Computed values

transition-state theory on HSE06-D3(BJ)//r2SCAN+rVV10 (no better than guessing on published processes) run on WO₃ (amorphous, OH: 4.1 nm⁻², W native oxide model) vs SiO₂ (amorphous, OH: 4.1 nm⁻²), initial uptake of HfI4 with no inhibitor, precursor pressure of 10 Pa (remark: r2SCAN+rVV10 missed its lab check on sticking probabilities; first steps on ideal surfaces, not a film's selectivity; one patch of a glass that a learned potential made; the reference surface relaxed to a lower form; the slab has a lower form; this approach missed its lab check on selectivity) finished: log10 of the uptake rate on oxidised W over that on SiO₂ at 150 °C = 0.0, log10 of the uptake rate on oxidised W over that on SiO₂ at 250 °C = 0.0, log10 of the uptake rate on oxidised W over that on SiO₂ at 350 °C = 0.0